Calculated properties

1. diamond(001)-2x1, H-covered except at the site, reaction B(CH3)3(g) → B(CH3)2* + CH3* (dissociative adsorption) at the two atoms of one dimer (bare C and bare C), 1.01 nm² cell: r2SCAN+rVV10 new B-C bond length in the product 1.62 angstrom, C-C bond length of the newly formed bond in the product 1.54 angstrom
2. interstitial H in amorphous In-Ga-Sn-Zn oxide (In:Ga:Sn:Zn = 2:1:1:2), 145-atom sample no. 3: DD-PBE0 (remark: a learned potential made the glass; not checked against measurements) charge transition level ε(+1/-1) below the CBM using the lowest-energy site of each charge state (-1 state restricted to the hydride) -0.40 eV, +1/-1 transition level depth below the conduction band edge, from the global-minimum site of each charge state 0.00 eV
3. anion-doped polar o-HfO2 with 3.12% of the anion sites occupied by N and 1.56% of the O sites vacant as charge compensation, (001) film at -2% biaxial strain, Hf32O61N2 cell, lowest unconstrained path found for polarization reversal in 32 formula units: DFT-LDA (remark: not checked against measurements; the path passes a structure below both polar states) polarization switching barrier 41.9 meV per formula unit
4. α-Al2O3, O-site C paired with a Cu interstitial, charge 0, spin 1/2, about C1 symmetry, nucleus: O with 4 Al at 1.85 to 2.10 Å and 1 Cu at 2.10 Å, 2.1 Å from the atom with the most spin: r2SCAN on HSE06 geometries ¹⁷O quadrupole coupling constant 1.62 MHz, spin-up minus spin-down electron count in the atom's Voronoi cell 0.031 electrons
5. a-HfAl2O5, reaction Hf-O + NH3 → Hf-NH2 + H-O of one molecule with one Hf-O bond, at one 3.89 Å bond picked for a low transition state, with the attacked Hf bonded to 6 O, and the leaving O to 1 Al and 2 Hf at angles of 64°, 67° and 134° to the bond: transition-state theory on r2SCAN+rVV10 (remark: not checked against measurements; a learned potential made the glass; other bonds change too; the search is unsure in glasses with a metal; the attacked bond doesn't fully break; a higher saddle may lie on the way; no tunnelling or back reaction) log10 rate coefficient (s⁻¹, molecule already at the bond, 400 °C) 10.3, log10 rate coefficient (s⁻¹, molecule already at the bond, 900 °C) 11.5
6. aqueous cleavage of the Si-H bond of Si(OSiH3)2(SiH3)-H (a cluster model of silicon's native oxide) by F⁻ with NH4⁺, 3 further explicit waters, etchant at 1 mol/L, its parts already together, associative path: r2SCAN-D4/SMD//B3LYP-D4 (remark: this method missed its lab check; the change with temperature is unreliable) log10 of the per-bond transition state theory rate in s⁻¹ at 80 °C with 1 M preformed etchant complex 4.2
7. amorphous In-Ga-Zn-O (In:Ga:Zn = 5:1:6), H on metal at an O vacancy holding one H (charge +1): HSE06 on r2SCAN geometries (remark: such values missed their lab check, which had only other elements; a learned potential made the glass; some sites include a lasting rearrangement of the glass) average of abs(C_Q) for hydrogen-2 over the 6 sites where it is bound to 1 In and 1 Zn 0.049 MHz
8. wurtzite AlN co-doped with Ca (16.7% of cation sites) and Ge (16.7% of cation sites), stress-free, one quasi-random Al32Ca8Ge8N48 cell, uniform polarization reversal through the layered hexagonal structure: r2SCAN+rVV10 (remark: not checked against measurements) polarization switching barrier 299.3 meV per formula unit, ΔE between final and initial polarization states, E_final − E_initial, with dopants kept on their original sites -10.7 meV per formula unit, Ps along c (ΔP/2) 126.0 μC/cm²